DFT results

Within r2SCAN+rVV10, the reaction Ru(tmm)(CO)3 → Ru(tmm)(CO)2* + CO (Ru(tmm)(CO)3 = tricarbonyl(trimethylenemethane)ruthenium) at a full inhibitor layer of 2,2,6,6-tetramethyl-3,5-heptanedione (enol) (bound by Hthd + OH* → C11H19O2* + H2O; 1.4 per nm²) on amorphous SiO2 with 4.1×10¹⁴ OH/cm² (supercell area of 1.45 nm²) (remark: an unconfirmed saddle; one patch of a glass that a learned potential made; the reference layer relaxed to a lower form; the slab has a lower form) is found to have an interatomic distance between the reacting ruthenium and oxygen atoms at the transition state of 2.97 Å and an interatomic distance between the reacting ruthenium and carbon atoms at the transition state of 3.30 Å.